DFT results

Measurements on CdBr2 (R-3m) find a band gap of 4.5 eV. rev-vdW-DF2 gives CdCl2-type cadmium bromide (R-3m) a theoretical E_g^dir of 2.651 eV.

PET-MAD-S 1.6 (machine-learned potential) predicts that HfPtS2Te2 (Cm) has a lowest ω_opt(Γ) (< 0 if imaginary) of 48.02 1/cm.

BLYP predicts that FePd2Pt (Fmmm) (no spin) has a N(E) within ~0.4 eV of E_F of 1.933 states/eV per atom.

DFT (PBE) predicts that Al2CuRu (P4/mmm) (remark: without LO-TO splitting) has a highest-frequency Γ mode without LO–TO splitting of 396 1/cm.